Calculated properties

NbAlC (P4/nmm, #129) / WC / electronic density of states near the Fermi level (within about 0.4 eV) 0.459 states/eV per atom
ordered MgSi0.75Ge0.25P0.5As1.5 (P1, #1) / HSE / heat of formation -0.4 eV atom⁻¹
MnP-type IrSi (110) (Pnma, #62), 5.6 Å thick / r²SCAN+D3(BJ) (remark: doubtful: it includes the strain energy of another functional's geometry) / surface energy per unit area 2.7 J/m²
AlAsSiS (P3m1, #156), two-dimensional (2D) nanosheet, N = 3 layers / HSEsol / conduction-band effective mass 0.64 m_e
InP (001) (P42/mnm, #136), 14.6 Å thick / HSE / ionization potential 5.5 eV; vs expt.: InP (F-43m): ionisation energy = 5.7 eV (sum of gap and electron affinity)
ZnGa2S4 (P-42m, #111), gold substituting for zinc, 1 of 4 replaced / r²SCAN / a-axis lattice constant 5.175 Å / unit-cell parameter c 5.495 Å / average bond length at the dopant site (4 nearest neighbors) 2.450 Å / lattice volume change on a per-atom basis 1.483 %
ordered Mg0.5Zn0.5S0.875Se0.125 (Pm, #6), neutral sulfur vacancy (site 2 of 7), 32-site supercell, all Δμ = 0 relative to the elemental phases / MS-PBEl (remark: doubtful: it includes the strain energy of another functional's geometry) / formation enthalpy 3.8 eV
MgGeSbAs (I212121) / PET-OMAD-S (machine-learned potential) / atomic volume 28 Å^3/atom